DFT results

Crystal, System, Functional, Remark, Result
cubic BN, "S–vacancy defect pair (SN–VB), charge -1, spin 1/2, about C3v symmetry, nucleus: N with 4 B at 1.57 Å, 2.87 Å from the atom with the most spin, mean of 3 alike", DD-PBE0 on HSE06 geometries, -, ¹⁴N isotropic hyperfine coupling constant 4.03 MHz; axial part b of the ¹⁴N hyperfine interaction (A∥ = a_iso + 2b) 1.09 MHz; ¹⁴N nuclear quadrupole coupling constant 0.21 MHz; net unpaired spin inside the atomic Voronoi polyhedron 0.018 electrons
AlN, "C–Li defect pair (CN–LiAl), charge -2, spin 1/2, about C3v symmetry, nucleus: N with 3 Al at 1.82 to 1.83 Å and 1 Li at 1.99 Å, 3.33 Å from the atom with the most spin, mean of 3 alike", HSE06 hybrid DFT, -, ¹⁴N isotropic hyperfine coupling constant 3.00 MHz; axial part b of the ¹⁴N hyperfine interaction (A∥ = a_iso + 2b) 0.98 MHz; ¹⁴N nuclear quadrupole coupling constant -0.64 MHz; quadrupolar asymmetry parameter η_Q 0.50; net unpaired spin inside the atomic Voronoi polyhedron 0.017 electrons; l = 0 projected spin population in the atom's PAW sphere 0.001 electrons
GaN, "Ca–P defect pair (CaGa–PN), charge 0, spin 1/2, about C3v symmetry, nucleus: N with 3 Ga at 1.88 to 1.91 Å and 1 Ca at 2.18 Å, 3.56 Å from the atom with the most spin, mean of 3 alike", r2SCAN on HSE06 geometries, in a test radical the isotropic part was over 25% off the all-electron value, ¹⁴N isotropic hyperfine coupling constant 1.41 MHz; axial part b of the ¹⁴N hyperfine interaction (A∥ = a_iso + 2b) 1.17 MHz
β-Si3N4, "interstitial Rh (Rh_i), charge 0, spin 1/2, about C1 symmetry, nucleus: N with 3 Si at 1.75 to 1.76 Å and 1 Rh at 2.41 Å, 2.41 Å from the atom with the most spin", HSE06 hybrid DFT, -, ¹⁴N isotropic hyperfine coupling constant 17.4 MHz; axial part b of the ¹⁴N hyperfine interaction (A∥ = a_iso + 2b) 3.23 MHz; ¹⁴N nuclear quadrupole coupling constant -1.56 MHz; quadrupolar asymmetry parameter η_Q 0.24; net unpaired spin inside the atomic Voronoi polyhedron 0.059 electrons; l = 0 projected spin population in the atom's PAW sphere 0.006 electrons